DFT results

crystal  system  theory  result
gaseous ZnH(iPr)⁺  doublet, cation of: hydrido(isopropyl)zinc  ωB97X-D3(BJ)  zero-point energy 2.629 eV
gaseous MnH(CO)2⁻  quartet, anion of: dicarbonylhydridomanganese  ωB97X-D3(BJ)  zero-point energy 0.518 eV; lowest harmonic wavenumber 103 cm-1; highest harmonic wavenumber 1959 cm-1
gaseous YFCl2⁺  doublet, cation of: dichlorofluoroyttrium  ωB97X-D3(BJ)  zero-point energy 0.106 eV
gaseous MoCl5  name: molybdenum pentachloride  ωB97X-D3(BJ)  zero-point energy 0.192 eV; lowest harmonic wavenumber 29 cm-1; highest harmonic wavenumber 474 cm-1